Computed values

formula & space group & method & remark & magnetization M [μB/atom] \\
\hline
Hg$_3$S$_4$TeZn$_2$ & Imm2 & r2SCAN+rVV10 & - & 0.0 \\
davemaoite (CaO$_3$Si) & Pm$\bar{3}$m & r²SCAN & - & 0.0 \\
BiCsS$_4$Si & P2$_1$/c & r²SCAN & - & 0.0 \\
Nd$_2$(C$_4$H$_4$O$_4$)$_2$(C$_2$O$_4$)·2H$_2$O & P$\bar{1}$ & r2SCAN+rVV10 & 4f moments left out & 0.0 \\
CaPdZn & Imma & r²SCAN & - & 0.0 \\
LuTiTaO6 & P21/c & r²SCAN & - & 0.0 \\
RaAg2BiSb & P4/nmm & r2SCAN+rVV10 & - & 0.0 \\
Ir$_2$O$_{12}$Y$_5$ & C2/m & r²SCAN & - & 0.0 \\
Pb6SnO8 & F-43m & r²SCAN & - & 0.0 \\
Ti4AlSi7 & Pmm2 & r²SCAN & - & 0.0 \\
TaV2C & Cmcm & r²SCAN & - & 0.0 \\
rhombohedral K2Sn2O3 & R-3m & r2SCAN+rVV10 & - & 0.0 \\
SrAgP & P63/mmc & HSE06 & - & 0.0 \\
CrTa$_2$ & I4/mmm & LDA & - & 0.0 \\
SiSe2 & Fdd2 & r2SCAN+rVV10 & - & 0.0 \\
Dy2Cd7 & P-3m1 & r²SCAN & 4f moments left out & 0.0 \\
Cr$_5$O$_{16}$P$_4$ & P$\bar{1}$ & r2SCAN+U+rVV10 & the magnetic order is undecided & 0.2 \\
KTa2Te4 & C2/m & r²SCAN & - & 0.0 \\
BiBrO$_2$Sn & I4mm & r2SCAN+rVV10 & - & 0.0 \\
O$_5$Ta$_2$ & Pmmn & r²SCAN & - & 0.0 \\
HSb$_2$Zr$_2$ & P$\bar{4}$m2 & r²SCAN & - & 0.0 \\
MnSiY & P4/nmm & r²SCAN & - & 0.0 \\
CrFeP & Pnma & r²SCAN & - & 0.0 \\
NbO$_4$Ta & P2$_1$ & HSEsol & - & 0.0 \\
Al35As36P & P-3m1 & r²SCAN & - & 0.0 \\
C$_2$TaTi$_3$ & R$\bar{3}$m & r²SCAN & - & 0.0 \\
orthorhombic Cl$_3$KMg & - & r2SCAN+rVV10 & - & 0.0 \\
Nd2InTe & Cmcm & r2SCAN+rVV10 & 4f moments left out & 0.0 \\
Al$_2$B$_2$Sc$_3$ & Cmmm & r²SCAN & - & 0.0 \\
Ca6Co6IBr2 & P-6m2 & r²SCAN & the magnetic order is undecided & 0.5 \\
As$_5$Ba$_2$Cs & Cmc2$_1$ & r2SCAN+rVV10 & - & 0.0 \\
MgO & Fm-3m & r2SCAN0 & - & 0.0 \\